First-principles data

## beta-gallium(III) oxide (C2/m), substitutional beryllium impurity at the gallium site complexed with a substitutional sulfur impurity at the oxygen site, charge -1, on the Ga site with 4 O at 1.84 to 1.87 Å and the O site with 3 Ga at 1.84 to 1.94 Å, atom: Be with 3 O at 1.62 to 1.68 Å and 1 S at 2.13 Å, part of the defect
r2SCAN meta-GGA results
Bader charge of Be (ground state): 1.73 e

## nickel monosilicide (NiSi) (Pnma), interstitial beryllium diffusion, short axis b, intermediate axis a, long axis c
r2SCAN meta-GGA results
Bader charge of Be (at the transition state): 1.55 e
magnetic moment of Be (at the transition state): 0 μB
relaxation volume (at the transition state): 11.3 Å³
shortest Be-Ni distance (at the transition state): 2.05 Å
shortest Be-Si distance (at the transition state): 2.12 Å

## an extra Be atom in hydrogenated amorphous silicon nitride (SiN:H) with 20% H, charge +1, mean over cells' lowest sites
r2SCAN meta-GGA results
remark: the glass is a bond-switching model; an electronic state is unsure; the guest binds to a flaw of the glass in some cells
Bader charge of Be: 1.72 e
net spin moment: 1 μB

## ditungsten carbide (W2C) (P-31m), interstitial beryllium diffusion
r2SCAN meta-GGA results
Bader charge of Be (at the transition state): 1.15 e
magnetic moment of Be (at the transition state): 0 μB
relaxation volume (at the transition state): 9.1 Å³
shortest Be-W distance (at the transition state): 2.05 Å
shortest Be-C distance (at the transition state): 2.66 Å

## trinickel silicide (Ni3Si) (Pm-3m), interstitial beryllium diffusion
r2SCAN meta-GGA results
Bader charge of Be (at the transition state): 1.56 e
magnetic moment of Be (at the transition state): 0 μB
relaxation volume (at the transition state): 16.6 Å³
shortest Be-Ni distance (at the transition state): 2.12 Å
shortest Be-Si distance (at the transition state): 2.49 Å

## boron nitride (BN) (F-43m), substitutional beryllium impurity at the boron site complexed with a vacancy on the nitrogen sublattice, charge 0, atom: Be with 3 N at 1.63 Å, part of the defect
r2SCAN meta-GGA results
remark: the vacancy's electrons may be shared out unevenly
Bader charge of Be (ground state): 1.64 e

## tantalum (Ta) (P4_2/mnm), interstitial beryllium diffusion
r2SCAN meta-GGA results
Bader charge of Be (at the transition state): 0.18 e
magnetic moment of Be (at the transition state): 0 μB
relaxation volume (at the transition state): 11.2 Å³
shortest Be-Ta distance (at the transition state): 2.22 Å

## titanium monosilicide (TiSi) (Pnma), interstitial beryllium diffusion, axes b < c < a
r2SCAN meta-GGA results
Bader charge of Be (at the transition state): 1.09 e
magnetic moment of Be (at the transition state): 0.07 μB
relaxation volume (at the transition state): 12.6 Å³
shortest Be-Ti distance (at the transition state): 2.05 Å
shortest Be-Si distance (at the transition state): 2.07 Å

## Rh (Fm-3m), Be migration by the vacancy mechanism, on Rh's site, paired with a vacancy of Rh
r2SCAN meta-GGA results
Bader charge of Be (at the transition state): 1.55 e
magnetic moment of Be (at the transition state): 0 μB
relaxation volume (at the transition state): -7.0 Å³
shortest Be-Rh distance (at the transition state): 2.24 Å